First-principles data

According to SevenNet-0 (machine-learned potential), rhombohedral Cu5 Ni2 (No. 166) has a lowest optical-branch frequency at the BZ center (negative for an imaginary mode) of 42.06 cm-1. At the DFT-r2SCAN level, VTaO4 (Cmc21) shows a magnetic moment of 0.00 μB/atom. According to DFT-PBEsol, tetragonal Co6 Ta1 W1 (No. 123) has an average DOS within approximately ±0.2 eV of the Fermi level of 0.939 states/eV per atom. At the DFT-PBE level, tetragonal Cs1 F4 Li1 Zn1 (No. 123) (at 8 GPa) shows a V/N of 14.5 Å^3/atom. According to MACE-MPA-0 (machine-learned potential), Mn2Rh2SbIn3 (Pm) has a V/N of 18.4 Å^3/atom. At the HSE06@PBE level, TaNbO5 (P1) shows a calculated direct gap Eg,dir of 4.779 eV. According to vdW-DF2, rhombohedral Co1 Cu3 (No. 166) has a V/N of 12.7 Å^3/atom. At the MACE-MPA-0+D3(BJ) (machine-learned potential) level, monoclinic Al2 As1 P1 (No. 8) shows a V/N of 21.4 Å^3/atom. At the MACE-MPA-0 (machine-learned potential) level, orthorhombic N2 Nb1 Ta1 (No. 38) (under uniaxial strain of -0.5% in the [100] direction) shows an elastic strain energy of 0.357 meV atom⁻¹ and an axial stress under uniaxial loading (tensile positive) of -2.100 GPa. According to PET-OMAD-S (machine-learned potential), orthorhombic bismuth niobate (BiNbO4) (No. 65) has a Hill-averaged shear modulus GH of 60.06 GPa and a polycrystalline Young's modulus (Hill) of 159.5 GPa. At the DFT (LDA) level, cubic Mn1 Pd1 (No. 221) shows an a-axis lattice constant of 3.002 Å, a density of 9.901 g/cm3 and a ⟨dNN⟩ of 2.600 Å. In the lab, it shows a = 3.16 Å (β, CsCl type, approximate). According to DFT-PBEsol, tetragonal Co4 Mn5 Pd1 (No. 83) has an average DOS within approximately ±0.2 eV of the Fermi level of 0.821 states/eV per atom, a spin polarization near the Fermi level of 76.27 % and a largest local magnetic moment (spin contribution) of 3.058 μB.